Calculated properties

When Zn7BeSe7Te (space group P3m1) is calculated with PET-OMAD-S (machine-learned potential), the energy of formation is -0.6 eV per atom.
We ran SG4 on CdPb4SeTe4 (space group Imm2) and found that its lowest optical phonon at the zone centre (negative if imaginary) is 19.16 cm⁻¹.
When Ca2Nb2O7 (space group P21) is calculated with r2SCAN (remark: without LO-TO splitting), the top optical phonon is 874 cm⁻¹.
When LuBr3 (space group P63/m) is calculated with r2SCAN, the calculated band gap is 3.9 eV.
We ran HSE06+D3 on 1T-PtS2 (space group P-3m1) (shear strain of +6.75% between the [11-20] and [0001] directions) and found that its calculated smallest direct gap is 1.496 eV, its energy relative to the unstrained cell is 5.961 meV/atom and its shear stress is 1.534 GPa.
We ran r2SCAN on AgRu2Al3In (space group Amm2) and found that its density of states within about 0.4 eV of the Fermi level is 0.368 states/eV per atom.
When MgPd6In (space group P4/mmm) is calculated with PBEsol, the volume is 15 Å³ per atom.
We ran r2SCAN+rVV10 on Hf2Co7 (space group C2/m) and found that its density of states within about 0.2 eV of the Fermi level is 0.996 states/eV per atom, its spin polarisation near the Fermi level is -60.56 % and its largest spin moment on one atom is 1.733 μB.